- FeSi2 (Fm-3m), (110) surface, 9.4 Å film: WC (remark: doubtful: it includes the strain energy of another functional's geometry) E_surf 1.7 J/m2
- Pd-Tl compound PdTl₆ (P4/mmm): GGA-PBEsol DOS within ~0.4 eV of EF 0.460 states/eV per atom
- Mg5PdZn2 (Fmmm), Ag substituting for Pd, 1 in 4: r²SCAN substitution energy 1.0 eV
- scheelite-type LuVO₄, Ca at the Lu position (Ca_Lu), 1 out of 4: GGA-PBEsol cell spin magnetic moment 0.921 μ_B, largest local spin magnetic moment μ_spin 0.082 μ_B
- LaPdGe2 (Cmcm), (001) surface, 6.6 Å film: HISS (remark: doubtful: it includes the strain energy of another functional's geometry) E_surf 1.1 J/m2
- molybdenum copper selenide MoCu₃Se₄ (P-43m): vdW-DF3-opt1 DOS within ~0.4 eV of EF 0.780 states/eV per atom
- Pu2O3 (P-3m1), (0001) surface, 11.7 Å film: GGA-PBEsol (remark: doubtful) DOS within ~0.2 eV of EF 1.836 states/eV per atom, near-EF spin polarization 100 %
- Ga₇AlP₄As₄ (R3m): PET-OMat-S (machine-learned potential) incompressibility 67 GPa